Computed values

cubic PdSiC (F-43m)
functional: PET-OMat-S (machine-learned potential)
lowest zone-centre optic mode frequency (negative when imaginary): 90.18 1/cm

hexagonal CuSn<sub>4</sub>As<sub>3</sub> (P-6m2)
functional: PET-OMAD-S (machine-learned potential)
lowest zone-centre optic mode frequency (negative when imaginary): -58.40 1/cm